Task: estimate the WC result for the (100) surface of IrPtSi2 in Pmn21 (3.5 Å film) (remark: doubtful: it includes the strain energy of another functional's geometry).
Answer: surface energy 1.7 J/m2